## Ti₂VRh₉ in P4/mmm
DFT (r2SCAN) results
reflectivity (450 nm): 72 %
reflectivity (550 nm): 69 %
reflectivity (633 nm): 67 %
reflectivity (650 nm): 67 %